DFT results

- CsK2Mo3F12 (space group R-3m): r2SCAN+U calculated band-gap energy 3.7 eV
- ZrO2 (space group C2/m): r2SCAN shifted to the HSE06 gap index of refraction for b-polarized light (589 nm) 1.95, 589 nm refractive index along an indicatrix axis inclined at 4° to a 1.95, refractive index approximately perpendicular to (001) at a wavelength of 589 nm 2.01; vs lab value: ZrO2 (phase not stated): refractive index = 2.2 (at 633 nm)